Simulation summary

[r²SCAN+rVV10] sanguite (KCuCl3) [No. 14]: rms displacement at 298 K (K, a) = 0.158 Å, rms displacement at 298 K (K, b) = 0.152 Å, rms displacement at 298 K (K, c) = 0.191 Å, rms displacement at 298 K (Cu, a) = 0.166 Å, rms displacement at 298 K (Cu, b) = 0.148 Å, rms displacement at 298 K (Cu, c) = 0.121 Å
[r2SCAN] SrCaCr2O8 [No. 119]: rms displacement at 298 K (Sr, c) = 0.074 Å, rms displacement at 298 K (Sr, perpendicular to c) = 0.102 Å, rms displacement at 298 K (Ca, c) = 0.086 Å, rms displacement at 298 K (Ca, perpendicular to c) = 0.110 Å, rms displacement at 298 K (Cr, c) = 0.073 Å, rms displacement at 298 K (Cr, perpendicular to c) = 0.100 Å